In experiments on NbAl3 (I4/mmm), a = 3.841, c = 8.609 Å (D0_22). With r²SCAN+D4, we obtain for D022 NbAl3 [I4/mmm] a lattice constant a of 3.824 Å and a lattice constant c of 8.552 Å.